DFT results

RPBE//rev-vdW-DF2 run on reaction Rh(C2H4)2(acac)* → Rh(C2H4)(acac)* + C2H4* on Rh(211) precovered with 7.3 CO per nm², 1.78 nm² cell, acac: acetylacetonate (remark: the barrier may be far too high, as the path may not begin at the reactant's lowest pose; a lower path may have been missed; DFT didn't follow the whole path) finished: apparent activation energy relative to the gas-phase reactant = 4.09 eV
optB88-vdW//rev-vdW-DF2 run on reaction Ru(chd)(CO)3* → Ru(chd)(CO)2* + CO* on Al-terminated RuAl(100) precovered with 1.2 chd per nm², 1.61 nm² cell, chd: 1,3-cyclohexadiene (remark: the same calculation in rev-vdW-DF2 missed its lab check on clean surfaces' barriers; the saddle has no imaginary mode on a rigid slab; any barrier to entering the layer is left out; DFT didn't follow the whole path) finished: apparent activation energy relative to the gas-phase reactant = -0.61 eV
r²SCAN+rVV10//rev-vdW-DF2 run on the reaction SiH2Cl2* → SiH2Cl* + Cl* on Ni/Si-terminated NiSi(111) precovered with 8.6 CO per nm², 1.16 nm² cell (remark: the same calculation in rev-vdW-DF2 missed its lab check on clean surfaces' barriers; the barrier may be too high, as the path starts above the reactants' lowest state; the layer rearranges into a higher form than its reference, and a lower one may exist) finished: apparent activation energy relative to the gas-phase reactant = 2.64 eV
optB88-vdW//rev-vdW-DF2 run on reaction Sc(N(CH3)2)3* → Sc(N(CH3)2)2* + N(CH3)2* on Al/Sc-terminated Al3Sc(111) precovered with 10.3 H per nm², slab cell with a surface area of 2.03 nm² (remark: the same calculation in rev-vdW-DF2 missed its lab check on clean surfaces' barriers) finished: apparent activation energy relative to the gas-phase reactant = -1.42 eV, TS energy shift, covered minus clean surface, gas-referenced = 0.69 eV
optB88-vdW//rev-vdW-DF2 run on elementary step Ru(dmbd)(CO)3* → Ru(CH3C(CH2)C(CH2)CH2)(CO)3* + H* on CO-precovered Ru(10-15) (5.9 CO/nm²), 1.69 nm² cell, dmbd: 2,3-dimethylbutadiene (remark: the same calculation in rev-vdW-DF2 missed its lab check on clean surfaces' barriers; any barrier to entering the layer is left out) finished: apparent activation energy relative to the gas-phase reactant = -3.87 eV
rev-vdW-DF2 run on splitting of surface-bound WOF4 into adsorbed WOF3 and one fluorine adatom on the silicon-terminated (112) face of tetragonal WSi2 precovered with 12.1 oxygen atoms per square nanometer, slab cell with a surface area of 1.24 nm² (remark: this method missed its lab check on clean surfaces' barriers; the barrier may be too high, as the path starts above the reactants' lowest state; the surface itself rearranges; the layer rearranges into a higher form than its reference, and a lower one may exist; may include a further rebuilding of the surface; DFT didn't follow the whole path; an earlier saddle may be higher) finished: apparent activation energy relative to the gas-phase reactant = 0.45 eV
RPBE//rev-vdW-DF2 run on surface reaction SiH2I2* → SiHI2* + H* over PtSi(011), Si-terminated, axes b < a < c, with a preadsorbed F density of 10.1 per nm², slab cell with a surface area of 1.58 nm² (remark: the layer has a lower arrangement that the search missed; the surface itself rearranges; counts from the reactant's rearranged layer; the top may be too high, as its layer is in a higher form than the reactant's; may include a further rebuilding of the surface; any barrier to entering the layer is left out) finished: apparent activation energy relative to the gas-phase reactant = 1.34 eV
RPBE//rev-vdW-DF2 run on reaction Ni(Me-amd)2* → Ni(CH3NC(CH3)NCH2)(Me-amd)* + H* on Al/Ni-terminated NiAl(110) precovered with 2.4 Me-amd per nm², 1.64 nm² cell, Me-amd: N,N'-dimethylacetamidinate (remark: any barrier to entering the layer is left out) finished: apparent activation energy relative to the gas-phase reactant = 4.86 eV
RPBE//rev-vdW-DF2 run on N(CH3)2-elimination step of adsorbed Mo((CH3)3CN)2(N(CH3)2)2 on Mo(321) at an Al areal density of 5.4 nm⁻², yielding Mo((CH3)3CN)2(N(CH3)2)* and N(CH3)2*, slab cell with a surface area of 1.67 nm² (remark: the top lies below the separated reactants or products) finished: apparent activation energy relative to the gas-phase reactant = 0.94 eV, TS energy shift, covered minus clean surface, gas-referenced = 1.12 eV
optB88-vdW//rev-vdW-DF2 run on the reaction Ir(acac)(CO)2* → Ir(CO)2* + acac* on Ir(211) precovered with 7.7 NH per nm², 1.82 nm² cell, acac: acetylacetonate (remark: the same calculation in rev-vdW-DF2 missed its lab check on clean surfaces' barriers) finished: apparent activation energy relative to the gas-phase reactant = -1.70 eV, TS energy shift, covered minus clean surface, gas-referenced = 2.51 eV
rev-vdW-DF2 run on Cl loss from SiCl2* to give SiCl* and Cl* on the Si-terminated (110) facet of Mo3Si already carrying 11.8 O adatoms per nm², slab cell with a surface area of 1.35 nm² (remark: this method missed its lab check on clean surfaces' barriers; the layer has a lower arrangement that the search missed; the saddle has no imaginary mode on a rigid slab; the surface itself rearranges; the layer rearranges into a higher form than its reference, and a lower one may exist; any barrier to entering the layer is left out) finished: apparent activation energy relative to the gas-phase reactant = -1.35 eV
r²SCAN+rVV10//rev-vdW-DF2 run on the reaction NbF5* → NbF4* + F* on Si-terminated NbSi2(10-12) precovered with 13.7 Si per nm², 1.53 nm² cell (remark: the same calculation in rev-vdW-DF2 missed its lab check on clean surfaces' barriers; the layer has a lower arrangement that the search missed) finished: apparent activation energy relative to the gas-phase reactant = -1.06 eV, TS energy shift, covered minus clean surface, gas-referenced = -0.08 eV
optB88-vdW//rev-vdW-DF2 run on reaction SiH3CH3* → CH3* + SiH3* on Si-terminated C54-TiSi2(111) precovered with 10.3 CH3 per nm², slab cell with a surface area of 1.36 nm² (remark: the same calculation in rev-vdW-DF2 missed its lab check on clean surfaces' barriers; the layer has a lower arrangement that the search missed; the surface itself rearranges; counts from the reactant's rearranged layer; may include a further rebuilding of the surface; the barrier may be too low, as DFT didn't follow the whole path) finished: apparent activation energy relative to the gas-phase reactant = 2.64 eV
RPBE//rev-vdW-DF2 run on splitting of surface-bound SiH3Cl into adsorbed SiH3 and one chlorine adatom on the silicon-terminated (112) face of tetragonal MoSi2 precovered with 16.9 fluorine atoms per square nanometer, slab cell with a surface area of 1.24 nm² (remark: the layer has a lower arrangement that the search missed; the surface itself rearranges; may include a further rebuilding of the surface) finished: apparent activation energy relative to the gas-phase reactant = 3.93 eV, TS energy shift, covered minus clean surface, gas-referenced = 3.27 eV
RPBE//rev-vdW-DF2 run on reaction NiCp(NO)* → Ni(NO)* + (Cp)* on Ni-terminated δ-Ni2Si(100) (axes b < a < c) precovered with 4.8 I per nm², slab cell with a surface area of 1.05 nm² (remark: the saddle has no imaginary mode on a rigid slab) finished: apparent activation energy relative to the gas-phase reactant = 1.67 eV
RPBE//rev-vdW-DF2 run on the reaction Al(CH3CH(CH2)CH3)2(iPr-amd)* → Al(CH3CH(CH2)CH3)2* + iPr-amd* on Al-terminated Ni2Al3(10-11), iPr-amd: N,N'-diisopropylacetamidinate (remark: the barrier may be far too high, as the path may not begin at the reactant's lowest pose) finished: apparent activation energy relative to the gas-phase reactant = 1.22 eV
optB88-vdW//rev-vdW-DF2 run on the reaction SiHCl3* → SiCl3* + H* on Si-terminated MnP-type RhSi(011) (axes b < a < c) precovered with 10.1 F per nm², 1.58 nm² cell (remark: the same calculation in rev-vdW-DF2 missed its lab check on clean surfaces' barriers; the layer has a lower arrangement that the search missed; the surface itself rearranges; counts from the reactant's rearranged layer; the top may be too high, as its layer is in a higher form than the reactant's; may include a further rebuilding of the surface; any barrier to entering the layer is left out) finished: apparent activation energy relative to the gas-phase reactant = 0.19 eV
optB88-vdW//rev-vdW-DF2 run on reaction Al(N(CH3)2)3* → Al(N(CH3)2)2* + N(CH3)2* on Al-terminated θ-CuAl2(001) precovered with 2.2 Me-amd per nm², 1.83 nm² cell, Me-amd: N,N'-dimethylacetamidinate (remark: the same calculation in rev-vdW-DF2 missed its lab check on clean surfaces' barriers; the layer has a lower arrangement that the search missed; the layer rearranges into a higher form than its reference, and a lower one may exist; any barrier to entering the layer is left out) finished: apparent activation energy relative to the gas-phase reactant = -0.97 eV